compound; symmetry; case; method; remark; result
dititanium nitride; P4_2/mnm; scandium diffusion by exchange with a vacancy, at a Ti lattice site with a paired Ti vacancy, rich limits bounded by the pure elements or by spontaneously forming vacancies, no competing compounds included; r²SCAN; "this method missed its lab check; diffusion in real samples may be far faster"; "activation energy of diffusion with equilibrium vacancies (Ti-rich) 6.19 eV; activation energy of diffusion with equilibrium vacancies (N-rich) 3.98 eV"
AlMo3; Pm-3n; magnesium diffusion by exchange with a vacancy, at a Mo lattice site with a paired Mo vacancy, rich limits bounded by the pure elements or by spontaneously forming vacancies, no competing compounds included; PBEsol on r2SCAN geometries; "the same calculation in r2SCAN missed its lab check; an upper bound; diffusion in real samples may be far faster"; "activation energy of diffusion with equilibrium vacancies (Mo-rich) 6.09 eV; activation energy of diffusion with equilibrium vacancies (Al-rich) 5.77 eV"
AlOs; Pm-3m; cadmium diffusion by exchange with a vacancy, at an Al lattice site with a paired Al vacancy, rich limits bounded by the pure elements or by spontaneously forming vacancies, no competing compounds included; PBEsol on r2SCAN geometries; "the same calculation in r2SCAN missed its lab check; an upper bound; diffusion in real samples may be far faster"; "activation energy of diffusion with equilibrium vacancies (Os-rich) 5.61 eV; activation energy of diffusion with equilibrium vacancies (Al-rich) 6.32 eV"
dimolybdenum carbide; Pbcn; potassium diffusion by exchange with a vacancy, substituting for Mo, with an Mo vacancy partner, cell setting a < c < b, rich conditions bounded by the elemental phases or by spontaneous vacancy formation, other compounds neglected; PBEsol on r2SCAN geometries; "the same calculation in r2SCAN missed its lab check; diffusion in real samples may be far faster"; "activation energy of diffusion with equilibrium vacancies (Mo-rich) 5.21 eV; activation energy of diffusion with equilibrium vacancies (C-rich) 4.91 eV"
AlNTi2; P6_3/mmc; lithium diffusion by exchange with a vacancy, Al-site substitutional–vacancy pair, vacancy also on the Al site; RPBE on r2SCAN geometries; "the same calculation in r2SCAN missed its lab check; diffusion in real samples may be far faster"; activation energy of diffusion with equilibrium vacancies (against bulk Al) 3.75 eV
scandium trialuminide; Pm-3m; cadmium diffusion by exchange with a vacancy, at an Al lattice site with a paired Al vacancy, rich limits bounded by the pure elements or by spontaneously forming vacancies, no competing compounds included; RPBE on r2SCAN geometries; "the same calculation in r2SCAN missed its lab check; diffusion in real samples may be far faster"; "activation energy of diffusion with equilibrium vacancies (Al-rich) 2.25 eV; activation energy of diffusion with equilibrium vacancies (Sc-rich) 1.67 eV"
tantalum; Im-3m; lithium diffusion by exchange with a vacancy, Ta-site substitutional–vacancy pair, vacancy also on the Ta site; RPBE on r2SCAN geometries; the same calculation in r2SCAN missed its lab check on differences between solutes; "activation energy of diffusion with equilibrium vacancies 3.50 eV; activation energy of diffusion at a fixed vacancy concentration 0.56 eV"
tungsten; Pm-3n; sodium diffusion by exchange with a vacancy, W-site substitutional–vacancy pair, vacancy also on the W site; PBEsol on r2SCAN geometries; the same calculation in r2SCAN missed its lab check on differences between solutes; "activation energy of diffusion with equilibrium vacancies 6.00 eV; activation energy of diffusion at a fixed vacancy concentration 2.25 eV"
Ni2Al3; P-3m1; Cd migration by the vacancy mechanism, on Al's site, paired with a vacancy of Al, rich limits set by the pure elements or spontaneous vacancies, ignoring other compounds; RPBE on r2SCAN geometries; "the same calculation in r2SCAN missed its lab check; an upper bound; diffusion in real samples may be far faster"; "activation energy of diffusion with equilibrium vacancies (Ni-rich) 2.43 eV; activation energy of diffusion with equilibrium vacancies (Al-rich) 3.42 eV"
Ru2Al3; I4/mmm; Pd migration by the vacancy mechanism, starting from Pd on Al's site and a vacancy of Al, whose lowest pair has Pd moved to Ru's site, rich limits set by the pure elements or spontaneous vacancies, ignoring other compounds; r²SCAN; "this method missed its lab check; an upper bound; diffusion in real samples may be far faster"; "activation energy of diffusion with equilibrium vacancies (Ru-rich) 2.86 eV; activation energy of diffusion with equilibrium vacancies (Al-rich) 4.14 eV"
RuAl; Pm-3m; V migration by the vacancy mechanism, on Al's site, paired with a vacancy of Al, rich limits set by the pure elements or spontaneous vacancies, ignoring other compounds; RPBE on r2SCAN geometries; "the same calculation in r2SCAN missed its lab check; a lower, disordered structure isn't counted; a lower path may be missing; the vacancy wasn't relaxed in its final electronic state; diffusion in real samples may be far faster"; "activation energy of diffusion with equilibrium vacancies (Ru-rich) 5.59 eV; activation energy of diffusion with equilibrium vacancies (Al-rich) 6.85 eV"
tantalum hemicarbide; P-3m1; cadmium diffusion by exchange with a vacancy, at a Ta lattice site with a paired Ta vacancy, rich limits bounded by the pure elements or by spontaneously forming vacancies, no competing compounds included; RPBE on r2SCAN geometries; "the same calculation in r2SCAN missed its lab check; diffusion in real samples may be far faster"; "activation energy of diffusion with equilibrium vacancies (Ta-rich) 7.90 eV; activation energy of diffusion with equilibrium vacancies (C-rich) 6.91 eV"
ScAl; Pm-3m; V migration by the vacancy mechanism, on Sc's site, paired with a vacancy of Sc, rich limits set by the pure elements or spontaneous vacancies, ignoring other compounds; r²SCAN; "this method missed its lab check; the whole cell distorts, so it may depend on the cell's size; an upper bound; diffusion in real samples may be far faster"; "activation energy of diffusion with equilibrium vacancies (Sc-rich) 2.63 eV; activation energy of diffusion with equilibrium vacancies (Al-rich) 1.64 eV"
Au; Fm-3m; Rh migration by the vacancy mechanism, on Au's site, paired with a vacancy of Au; PBEsol on r2SCAN geometries; the same calculation in r2SCAN missed its lab check on differences between solutes; "activation energy of diffusion with equilibrium vacancies 2.19 eV; activation energy of diffusion at a fixed vacancy concentration 1.54 eV"
TaN; P-62m; Pd migration by the vacancy mechanism, on Ta's site, paired with a vacancy of Ta, rich limits set by the pure elements or spontaneous vacancies, ignoring other compounds; RPBE on r2SCAN geometries; "the same calculation in r2SCAN missed its lab check; may not be converged with the cell's size; diffusion in real samples may be far faster"; "activation energy of diffusion with equilibrium vacancies (Ta-rich) 5.63 eV; activation energy of diffusion with equilibrium vacancies (N-rich) 3.67 eV"
niobium nitride; P-6m2; osmium diffusion by exchange with a vacancy, at a Nb lattice site with a paired Nb vacancy, rich limits bounded by the pure elements or by spontaneously forming vacancies, no competing compounds included; RPBE on r2SCAN geometries; "the same calculation in r2SCAN missed its lab check; diffusion in real samples may be far faster"; "activation energy of diffusion with equilibrium vacancies (Nb-rich) 5.16 eV; activation energy of diffusion with equilibrium vacancies (N-rich) 3.25 eV"
molybdenum phosphide; P-6m2; nickel diffusion by exchange with a vacancy, at a Mo lattice site with a paired Mo vacancy, rich limits bounded by the pure elements or by spontaneously forming vacancies, no competing compounds included; r²SCAN; "this method missed its lab check; diffusion in real samples may be far faster"; "activation energy of diffusion with equilibrium vacancies (Mo-rich) 5.94 eV; activation energy of diffusion with equilibrium vacancies (P-rich) 4.53 eV"
tungsten carbide; P-6m2; iridium diffusion by exchange with a vacancy, at a C lattice site with a paired C vacancy, rich limits bounded by the pure elements or by spontaneously forming vacancies, no competing compounds included; PBEsol on r2SCAN geometries; "the same calculation in r2SCAN missed its lab check; diffusion in real samples may be far faster"; "activation energy of diffusion with equilibrium vacancies (W-rich) 4.65 eV; activation energy of diffusion with equilibrium vacancies (C-rich) 5.14 eV"
AlCTa2; P6_3/mmc; palladium diffusion by exchange with a vacancy, Al-site substitutional–vacancy pair, vacancy also on the Al site; RPBE on r2SCAN geometries; "the same calculation in r2SCAN missed its lab check; diffusion in real samples may be far faster"; activation energy of diffusion with equilibrium vacancies (against bulk Al) 3.53 eV
iridium oxide; P4_2/mnm; palladium diffusion by exchange with a vacancy, at an Ir lattice site with a paired Ir vacancy, rich limits bounded by the pure elements or by spontaneously forming vacancies, no competing compounds included; RPBE on r2SCAN geometries; "the same calculation in r2SCAN missed its lab check; a structure wasn't relaxed in its final electronic state; diffusion in real samples may be far faster"; "activation energy of diffusion with equilibrium vacancies (Ir-rich) 6.01 eV; activation energy of diffusion with equilibrium vacancies (O-rich) 4.18 eV"
ruthenium monosilicide; Pm-3m; gold diffusion by exchange with a vacancy, at a Si lattice site with a paired Si vacancy, rich limits bounded by the pure elements or by spontaneously forming vacancies, no competing compounds included; PBEsol on r2SCAN geometries; "the same calculation in r2SCAN missed its lab check; may not be converged with the cell's size; diffusion in real samples may be far faster"; "activation energy of diffusion with equilibrium vacancies (Ru-rich) 2.44 eV; activation energy of diffusion with equilibrium vacancies (Si-rich) 3.36 eV"
rhodium aluminide; Pm-3m; lanthanum diffusion by exchange with a vacancy, at a Rh lattice site with a paired Rh vacancy, rich limits bounded by the pure elements or by spontaneously forming vacancies, no competing compounds included; optB86b-vdW on r2SCAN geometries; "the same calculation in r2SCAN missed its lab check; may not be converged with the cell's size; an upper bound; diffusion in real samples may be far faster"; "activation energy of diffusion with equilibrium vacancies (Rh-rich) 4.35 eV; activation energy of diffusion with equilibrium vacancies (Al-rich) 2.62 eV"
hafnium diboride; P6/mmm; iridium diffusion by exchange with a vacancy, at a Hf lattice site with a paired Hf vacancy, rich limits bounded by the pure elements or by spontaneously forming vacancies, no competing compounds included; r²SCAN; "this method missed its lab check; may not be converged with the cell's size; diffusion in real samples may be far faster"; "activation energy of diffusion with equilibrium vacancies (Hf-rich) 9.10 eV; activation energy of diffusion with equilibrium vacancies (B-rich) 5.89 eV"
silver; Fm-3m; tungsten diffusion by exchange with a vacancy, Ag-site substitutional–vacancy pair, vacancy also on the Ag site; RPBE on r2SCAN geometries; the same calculation in r2SCAN missed its lab check on differences between solutes; "activation energy of diffusion with equilibrium vacancies 1.73 eV; activation energy of diffusion at a fixed vacancy concentration 1.09 eV"